DFT results

formula; system; functional; remark; result
In on P's site near the interface of Al2O3 on In-terminated InP(001); 1.1 Å into the InP from interface 2, the lower cation-terminated (001) face of InP against Al2O3, at a site bonded to 4 In; HSE06; "one site in one model; this method missed its lab check"; one third of the trace of the 115In hyperfine tensor A, atom with the most spin, charge state +1 3062.0 MHz
missing As atom near the Al2O3/In0.5Ga0.5As(001) interface, As-terminated on the In0.5Ga0.5As side; site 9.7 Å inside In0.5Ga0.5As from interface 1, where the upper (001) face of In0.5Ga0.5As, terminated by As, meets Al2O3, with 2 Ga and 2 In nearest neighbours; HSE06; "one site in one model; this method missed its lab check"; one third of the trace of the 115In hyperfine tensor A, atom with the most spin, charge state -2 1902.1 MHz
an As vacancy with added H near the interface of pseudomorphic In0.5Ga0.5As on InP(001); 0.8 Å into the In0.5Ga0.5As from interface 1; HSE06; "one site in one model; this method missed its lab check"; one third of the trace of the 115In hyperfine tensor A, atom with the most spin, charge state +1 840.0 MHz
V_O+H near the interface of Al2O3 and In-terminated InAs(001); 0.4 Å into the amorphous Al2O3 from interface 1, the upper cation-terminated (001) face of InAs against Al2O3; HSE06; "one site in one model; this method missed its lab check"; one third of the trace of the 115In hyperfine tensor A, atom with the most spin, charge state 0 5616.7 MHz